Calculated properties

* tBuOH adsorbed on α-cristobalite SiO2(101) with 2.4 OSiMe3 and 2.4 OH per nm², coverage 0.61 per nm², intact: RPBE-D3//r2SCAN+rVV10 (remark: not checked against measurements; distant slab atoms move, so it may depend on the cell's size; one of several forms of this termination) energy of adsorption, negative when adsorption is favorable -0.48 eV
* adsorbed GaCl3 on hydroxylated alpha-Al2O3(0001), 15.3 bridging OH/nm², coverage 0.73 per nm², intact: RPBE-D3//r2SCAN+rVV10 (remark: not checked against measurements; counts from the monomer, though the vapour can be largely dimers) energy of adsorption, negative when adsorption is favorable -1.89 eV
* Mo(C6H6)2 adsorbed on Ru(0001), with a quarter layer of O in hcp hollows (2×2), coverage 0.99 per nm², intact: vdW-DF2 (remark: not checked against measurements; at best metastable, as a reacted form is lower in r2SCAN+rVV10) energy of adsorption, negative when adsorption is favorable -1.18 eV
* acetylacetone (enol) adsorbed on amorphous HfO2 with 6.7 OH per nm², coverage 0.84 per nm², intact: RPBE-D3//r2SCAN+rVV10 (remark: not checked against measurements; one small patch, and a learned potential made the glass) energy of adsorption, negative when adsorption is favorable -1.20 eV
* HCOOH adsorbed on Mo(110) already carrying 5.3 Cl adatoms per square nanometre, 1.12 nm² cell: optB88-vdW//rev-vdW-DF2 (remark: the same calculation in rev-vdW-DF2 missed its lab check on clean surfaces; the layer rearranges into a higher form than its reference, and a lower one may exist) Ead (negative = bound) -1.06 eV, ΔE_ads relative to the clean surface (positive = weaker adsorption) 0.66 eV
* ZnMe2 adsorbed on Si(111), with one H on each top Si atom, coverage 0.87 per nm², intact: HSE06-D3//r2SCAN+rVV10 (remark: not checked against measurements) energy of adsorption, negative when adsorption is favorable -0.35 eV